Calculated properties

| formula | space group | method | result | observed |
|---|---|---|---|---|
| B2AsSb | P-4m2 | PBE+D3(BJ) | lowest zone-center optical phonon frequency (negative if imaginary) 155.9 1/cm | - |
| open-framework Si (Si24) | Cmcm | Tersoff (force field) | lowest zone-center optical phonon frequency (negative if imaginary) 60.57 1/cm | - |
| MgZnSeTe | Pmm2 | PET-OMat-S (machine-learned potential) | lowest zone-center optical phonon frequency (negative if imaginary) 57.39 1/cm | - |
| LiRu6P4 | P-6m2 | PBE | lowest zone-center optical phonon frequency (negative if imaginary) 99.77 1/cm | - |
| PbSrTi2O6 | P4mm | PBE | lowest zone-center optical phonon frequency (negative if imaginary) -47.77 1/cm; direction-averaged optical dielectric constant 6.536; isotropically averaged refractive index n(λ → ∞) 2.557; birefringence n∥ − n⊥ relative to the optic axis -0.182 | Pb0.5Sr0.5TiO3 (alloy): refractive index = 2.27 (film, at 532 nm) |
| WTa2 | Fmmm | SevenNet-0 (machine-learned potential) | lowest zone-center optical phonon frequency (negative if imaginary) 59.34 1/cm | - |
| ScAlSb2 | P3m1 | PET-OMat-S (machine-learned potential) | lowest zone-center optical phonon frequency (negative if imaginary) 30.47 1/cm | - |
| VWN2 | Pmm2 | PET-OMat-S (machine-learned potential) | lowest zone-center optical phonon frequency (negative if imaginary) 203.0 1/cm | - |